DFT results

Compound	System	Functional	Remark	Result
a Ga dangling bond (backed by three N) with Ge in place of the Ga near the interface of SiO2 on the polar faces of GaN	0.7 Å into the GaN from interface 1, the Ga face, (0001), of GaN against SiO2	HSE06	one site in one model; this method missed its lab check	Fermi level position above the GaN VBM where the stable charge state changes between +2 and +1 1.17 eV; Fermi level position above the GaN VBM where the stable charge state changes between +1 and 0 1.86 eV
interstitial H near the Al₂O₃/GaN(0001) interface	Ga-polar (0001) GaN/Al₂O₃ interface #1, site 1.3 Å into GaN, 1-fold coordinated to N at q = +1, 1-fold to Ga at q = -1	HSE06	one site in one model; a metastable level; the H stays a proton, with its electrons on the stack's own atoms; its depth differs with its charge; this method missed its lab check	Fermi level position above the GaN VBM where the stable charge state changes between 0 and -1 2.08 eV; (0/-1) charge transition level below the CBM of GaN 1.13 eV; ε(0/-1) − E_VBM, a-Al₂O₃ 2.49 eV; (0/-1) charge transition level below the CBM of amorphous Al₂O₃ 2.95 eV
interstitial H near the interface of Si3N4 on the polar faces of GaN	2.5 Å into the amorphous Si3N4 from interface 2, the N face, (000-1), of GaN against Si3N4, bonded to 1 N at charge +1, bonded to 1 Si at charge -1	HISS	one site in one model; one charge is only metastable; the H stays a proton, with its electrons on the stack's own atoms; the same calculation in HSE06 missed its lab check	Fermi level position above the GaN VBM where the stable charge state changes between +1 and 0 4.47 eV